HfO₂(1̄11) (monoclinic, hydroxylated, 2.3 terminal OH nm⁻² + 2.3 bridging OH nm⁻²), I atom (in HfI2; bonded to Hf, and to Hf of the surface; accepting an H bond from O) of the adsorbed product of the step O-H* + O-HfI3* → (O)2HfI2* + HI (earlier: HfI4 binds at O-H and loses I as HI), surface coverage 0.76 nm⁻² | r2SCAN+rVV10 (remark: the product may have lower forms) | bond length I-Hf 2.93 Å | bond length I-Hf (to the surface) 3.21 Å | hydrogen-bond length from H to its acceptor (accepted from O) 2.63 Å | height above the adsorbate-free surface's top heavy atom 1.4 Å